DFT results

Formula & Case & Functional & Remark & Result \\
\hline
hcp Ru(0001) / W-terminated W5Si3-type W5Si3(110) junction & stack order bottom → top, 16:3 coincidence-lattice match, strained by at most 0.9%, twist angle 9° between consecutive crystals' close-packed rows & r2SCAN + Landauer transport & this method missed its lab check on sharp joins of pure metals; an idealized interface; a lower structure may exist & specific resistance 2.26 fΩ m²; average electron reflection coefficient, incident from the bottom Ru 83.6 %; averaged electron reflection probability from the overlying W$_5$Si$_3$ side 41.8 %; Landauer conductance per unit area 0.2775 ×10¹⁵ S/m² \\
asymmetric 52.2° grain boundary (3 -4 0)/(2 -11 10) (Σ75) in CsCl-type RhAl & - & LAK + Landauer transport & the same calculation in r2SCAN missed its lab check on pure metals' clean boundaries & specific resistance 5.91 fΩ m²; average electron reflection coefficient, incident from the (3 $\bar{4}$ 0) grain 70.6 %; average electron reflection coefficient, incident from the (2 $\bar{1}$1 10) grain 70.4 %; Landauer conductance per unit area 0.1194 ×10¹⁵ S/m² \\
Σ31 (651)[-111] symmetric tilt grain boundary in fcc Ir & - & LAK + Landauer transport & the same calculation in r2SCAN missed its lab check & specific resistance 0.541 fΩ m²; mean reflection coefficient for electrons 51.7 %; Landauer conductance per unit area 0.9567 ×10¹⁵ S/m² \\
CsCl-type RuAl(110) / one sheet of h-BN / CsCl-type RuAl(110) junction & stacking order bottom→top, 5:12:5 surface-cell matching, strains up to 1.4%, each layer's close-packed direction rotated by 5°, then 5°, relative to the one beneath, sheet aligned by its zigzag rows & PBEsol + Landauer transport & the same calculation in r2SCAN missed its lab check on sharp joins of pure metals; an idealized interface; a layer is distorted or partly rebuilt; its magnetic state is unsure & specific resistance 5.11 fΩ m²; mean reflection coefficient for electrons 87.5 %; Landauer conductance per unit area 0.1711 ×10¹⁵ S/m² \\
the Si-terminated fluorite CoSi2(111) / 4 atomic planes of hcp Ru(0001) / Si-terminated fluorite CoSi2(111) junction & listed from the bottom up, matched at 7:13:7 surface cells, strained by up to 1.3%, each crystal's close-packed rows turned from the last one's by 5° then 5°, the two leads aligned & r2SCAN + Landauer transport & this method missed its lab check on sharp joins of pure metals; an idealized interface & specific resistance 2.75 fΩ m²; mean reflection coefficient for electrons 69.5 %; Landauer conductance per unit area 0.2522 ×10¹⁵ S/m² \\
Σ25 (534)[11-2] symmetric tilt grain boundary in bcc W & - & r2SCAN + Landauer transport & this method missed its lab check & specific resistance 1.31 fΩ m²; mean reflection coefficient for electrons 52.3 %; Landauer conductance per unit area 0.4006 ×10¹⁵ S/m² \\
NiAl(110)/Si/NiAl(110) sandwich (CsCl-type NiAl, 6.9 Si atoms per nm²) & from bottom to top, no twist between close-packed directions & LAK + Landauer transport & the same calculation in r2SCAN missed its lab check on sharp joins of pure metals; an idealized interface; a lower structure may exist & specific resistance 0.677 fΩ m²; mean reflection coefficient for electrons 40.9 %; Landauer conductance per unit area 0.6051 ×10¹⁵ S/m² \\
bcc Mo(110) / 7.2 O atoms per nm² / hcp Ru(0001) junction & stack order bottom → top, 14:15 coincidence-lattice match, strained by at most 1.4%, twist angle 11° between consecutive crystals' close-packed rows & r2SCAN + Landauer transport & this method missed its lab check on sharp joins of pure metals; an idealized interface & specific resistance 1.47 fΩ m²; average electron reflection coefficient, incident from the bottom Mo 61.4 %; mean electron reflection probability for incidence from the upper Ru 72.7 %; Landauer conductance per unit area 0.4559 ×10¹⁵ S/m² \\
91° (9 $\bar{1}$ 2)/(0 1 $\bar{5}$) asymmetric grain boundary in C11b MoSi$_2$ & - & LAK + Landauer transport & the same calculation in r2SCAN missed its lab check on pure metals' clean boundaries; sensitive to the cell, as the crystal has few channels & specific resistance 25.3 fΩ m²; average electron reflection coefficient, incident from the (9 $\bar{1}$ 2) grain 71.5 %; average electron reflection coefficient, incident from the (0 1 $\bar{5}$) grain 75.3 %; Landauer conductance per unit area 0.02906 ×10¹⁵ S/m² \\
fcc-Ir(111)/C49-ZrSi$_2$(001) interface & stack order bottom → top, 17:4 coincidence-lattice match, strained by at most 1.6%, twist angle 11° between consecutive crystals' close-packed rows & r2SCAN + Landauer transport & this method missed its lab check on sharp joins of pure metals; an idealized interface; may not be converged & specific resistance 3.57 fΩ m²; average electron reflection coefficient, incident from the bottom Ir 89.8 %; averaged electron reflection probability from the overlying ZrSi$_2$ side 47.8 %; Landauer conductance per unit area 0.1925 ×10¹⁵ S/m² \\
(501)/[010] STGB in C11b WSi$_2$ & - & LAK + Landauer transport & the same calculation in r2SCAN missed its lab check on pure metals' clean boundaries; sensitive to the cell, as the crystal has few channels & specific resistance 8.69 fΩ m²; mean reflection coefficient for electrons 52.6 %; Landauer conductance per unit area 0.06055 ×10¹⁵ S/m² \\
asymmetric 76° grain boundary (-1 -5 2)/(-1 1 0) in C49 ZrSi2 & - & LAK + Landauer transport & the same calculation in r2SCAN missed its lab check on pure metals' clean boundaries & specific resistance 4.50 fΩ m²; average electron reflection coefficient, incident from the ($\bar{1}$ $\bar{5}$ 2) grain 60.7 %; average electron reflection coefficient, incident from the ($\bar{1}$ 1 0) grain 57.7 %; Landauer conductance per unit area 0.1316 ×10¹⁵ S/m² \\
the Σ25 (710)[001] symmetric tilt grain boundary in bcc Ta & - & PBEsol + Landauer transport & the same calculation in r2SCAN missed its lab check & specific resistance 0.429 fΩ m²; mean reflection coefficient for electrons 43.8 %; Landauer conductance per unit area 1.021 ×10¹⁵ S/m² \\
asymmetric 44.4° grain boundary (1 -11 5)/(-1 -1 1) (Σ21) in fcc Cu & - & r2SCAN + Landauer transport & this method missed its lab check & specific resistance 0.206 fΩ m²; average electron reflection coefficient, incident from the (1 $\bar{1}$1 5) grain 20.3 %; average electron reflection coefficient, incident from the ($\bar{1}$ $\bar{1}$ 1) grain 17.5 %; Landauer conductance per unit area 0.9195 ×10¹⁵ S/m² \\
Al-rich APB on (1 1 1) with R = 1/2[1 $\bar{1}$ 1] in CsCl-type OsAl & - & LAK + Landauer transport & the same calculation in r2SCAN missed its lab check on pure metals' clean boundaries & specific resistance 1.42 fΩ m²; mean reflection coefficient for electrons 65.8 %; Landauer conductance per unit area 0.4645 ×10¹⁵ S/m² \\
N-terminated rock-salt TaN(111)/fcc Ir(111) interface & stack order bottom → top, 3:4 coincidence-lattice match, strained by at most 0.5%, twist angle 30° between consecutive crystals' close-packed rows & LAK + Landauer transport & the same calculation in r2SCAN missed its lab check on sharp joins of pure metals; an idealized interface & specific resistance 2.20 fΩ m²; mean probability of reflection for electrons arriving from the underlying TaN 78.4 %; mean electron reflection probability for incidence from the upper Ir 80.6 %; Landauer conductance per unit area 0.3612 ×10¹⁵ S/m² \\